1. CaMoB4 (P6/mmm, No. 191): DFT-r2SCAN shear modulus 197 GPa, Young's modulus 446 GPa, Poisson ratio 0.13, density 4.95 g/cm³, hydrostatic bulk modulus 200 GPa, universal anisotropy index 0.16
2. Ni5GaSb (P4/mmm): DFT-r2SCAN shear modulus 65.1 GPa, Young's modulus 173 GPa, Poisson ratio 0.33, density 8.90 g/cm³, hydrostatic bulk modulus 167 GPa, universal anisotropy index 1.6